## InAgO (space group No. 111)
LDA results
remark: doubtful: it includes the strain energy of another functional's geometry
enthalpy of formation: -0.30 eV atom⁻¹

## PbSi4C5 (space group No. 82)
PET-OMat-S (machine-learned potential) results
volume per atom: 11.8 A^3/atom